Simulation summary

## monoclinic Mg2Si2AsP3 in #5, arsenic-site oxygen
r²SCAN with HSE06 band edges results
ε(+/0) − Ev: 0.98 eV
Ec − ε(+/0): 0.95 eV
ε(0/-) − Ev: 1.44 eV
Ec − ε(0/-): 0.49 eV

## tetragonal K4Nb8SiO18(PO4)4 in #115, interstitial niobium
HSE06 results
remark: By its imaginary polar vibration the perfect crystal would distort at 0 K, and these numbers are for the undistorted form
ε(5+/4+) − Ev: 2.72 eV
Ec − ε(5+/4+): 0.76 eV
ε(4+/3+) − Ev: 2.90 eV
Ec − ε(4+/3+): 0.58 eV

## orthorhombic ZrO2 in #29, copper interstitial defect
HSE06 results
remark: further charges may be stable
ε(3+/2+) − Ev: 0.40 eV
Ec − ε(3+/2+): 5.11 eV
ε(2+/+) − Ev: 2.10 eV
Ec − ε(2+/+): 3.41 eV
ε(+/-) − Ev: 4.53 eV
Ec − ε(+/-): 0.97 eV

## orthorhombic HfO2 in #29, defect pair of a missing hafnium atom and hafnium-site titanium
PBE0 results
remark: the host may rearrange around Ti_Hf–v_Hf(0); the host may rearrange around Ti_Hf–v_Hf(-1); Ti_Hf–v_Hf can rearrange into a lower defect
ε(0/-) − Ev: 2.03 eV

## orthorhombic Y3ScO6 in #36, scandium-site magnesium
HSE06 results
ε(+/-) − Ev: 0.81 eV
Ec − ε(+/-): 4.58 eV

## tetragonal MgCdSi2P4 in #82, silicon-site arsenic, crystallographic site 2d, (x, y, z) = (0, 0.5, 0.75)
HSE06 results
ε(+/0) − Ev: 1.72 eV
Ec − ε(+/0): 0.39 eV
ε(0/-) − Ev: 2.03 eV
Ec − ε(0/-): 0.08 eV

## α-Al2O3, missing oxygen atom
r²SCAN with HSE06 band edges results
ε(2+/+) − Ev: 3.48 eV
Ec − ε(2+/+): 4.61 eV
ε(+/0) − Ev: 4.18 eV
Ec − ε(+/0): 3.91 eV
ε(0/-) − Ev: 8.01 eV
Ec − ε(0/-): 0.08 eV

## Na2HfSi2O7 in P-1, F on O's site, site 2i at 0.39 0.37 0.66
HSE06 results
ε(+/-) − Ev: 5.25 eV
Ec − ε(+/-): 1.23 eV